Calculated properties

Q: What does DFT-PBEsol give for substitutional Al on the Ti site in rocksalt NTi (Fm-3m, cubic) (remark: not checked against measurements)?
A: The one third of the trace of the isotropic elastic dipole tensor, Tr(P)/3 (positive if the defect expands the lattice) is -2.9 eV.

Task: estimate the LAK on r2SCAN geometries result for an O atom (bonded to 1 In, 1 Ga and 1 Zn; 2.43 Å from the defect) at interstitial H (charge -1; as H on metal; nearest metals Ga at 1.6 Å, Zn at 1.8 Å, Ga at 2.9 Å, In at 3.0 Å and Ga at 3.2 Å) in InGaZnO4 in the amorphous phase (remark: such values missed their lab check; a learned potential made the glass; usually not the lowest form at this charge).
Answer: NQCC C_Q for ¹⁷O 5.03 MHz

Q: What does ωB97X-D3(BJ) give for gaseous Si(nPr)(OMe)⁺ (doublet, cation of: methoxo(propyl)silicon)?
A: The zero-point energy is 3.726 eV.

Task: estimate the HSE06 on r2SCAN geometries result for slip by 1/2[1-10] on (111) in C (Fd-3m) (in the shuffle set, under 2% tensile biaxial strain in the plane) (remark: not checked against measurements).
Answer: unstable stacking-fault energy, relaxed only along the normal 9798 mJ/m²